Computed values

- Ca3Nb4O12Cl2 (space group C2/c): DFT (r2SCAN) formation energy -3.06 eV per atom